First-principles data

TiFe2Ir in F-43m | r2SCAN meta-GGA (remark: doubtful) | mean density of states in a window of roughly ±0.4 eV centred on E$_F$ 0.423 states/eV per atom | spin polarisation in the vicinity of the Fermi level -8.21 % | maximum site-projected spin moment 3.140 μB
tetragonal Co$_2$NiB in I-4, No. 82 | DFT (PBEsol) | formation energy -0.2 eV atom⁻¹